- Ga migration in bulk Rh: DFT (r2SCAN) (remark: this method missed its lab check) diffusion barrier of the Ga_RhV_Rh pair 1.64 eV